Bi4Pt2Rh [C2/m, no. 12], neutral Bi vacancy (V(Bi)) (5-fold site), pure-element reservoirs, 28-atom supercell; r2SCAN; E_f: 2.12 eV